Calculated properties

galena (lead sulphide) / DFT-PBE / formation energy: -0.55 eV/atom; vs measured: formation enthalpy -23.5 kcal/mol (298 K)
Lu$_{2}$Pd$_{2}$Sn (space group P4/mbm, #127) / DFT-r2SCAN / volume: 20.7 Å³/atom